DFT results

Bi2Te2Se [R-3m] / HSE06 / calculated bandgap energy 0.38 eV; vs observed: band gap 0.3 eV